Q: What does PET-OMat-S+D3(BJ) (machine-learned potential) give for TiW2O8 (space group P-3m1) (remark: doubtful: the cell is unstable against strain in DFT)?
A: The B_0 is 47 GPa.